DFT results

When Cd2SeTe (space group R3m) (-1% biaxial strain in the (0001) plane) is calculated with PBEsol, the V/N is 30.8 Å³ per atom.

When NiPt2Fe9 (space group P4/mmm) is calculated with PBE (remark: doubtful), the a-axis lattice constant is 4.003 Å, the unit-cell parameter c is 9.439 Å and the mean distance between the nickel site and the 12 closest atoms is 2.598 Å.

We ran PBE on Al4NPSb2 (space group R3m) (remark: doubtful: it includes the strain energy of another functional's geometry) and found that its formation enthalpy is -0.14 eV/atom.

When Sn3SiGe4 (space group Cm) (-1.5% uniaxial strain along [010]) is calculated with PBEsol, the a-axis lattice constant is 14.15 Å, the b lattice parameter is 4.143 Å, the unit-cell parameter c is 7.361 Å, the mass density is 5.268 g cm⁻³, the average distance from each atom to its closest neighbor is 2.523 Å and the shortest Ge nearest-neighbour distance is 2.473 Å.